Simulation summary

Task: estimate the hybrid DFT (HSE06) result for Mn_Co in Y2CoNiB2N2 in No. 115 (1 in 4).
Answer: DOS near E_F (about ±0.4 eV) 0.176 states/eV per atom

Task: estimate the DFT (PBEsol) result for the (101) facet of BaRhB in No. 129 (10.8 Å film).
Answer: work function Φ 3.18 eV

Task: estimate the DFT (r2SCAN) result for the (010) facet of NaO2Cl in No. 15 (12.9 Å film).
Answer: electron affinity 1.66 eV

Q: What does r2SCAN0 give for Ga_Ag in monoclinic Ag2CO3 (1 in 12)?
A: The theoretical width of the largest electronic gap close to E_F is 3.203 eV and the theoretical E_gap (HOMO-LUMO) is 3.203 eV.
When undoped Ag2CO3 (monoclinic, P21/m) is measured, the band gap is 2.5 eV.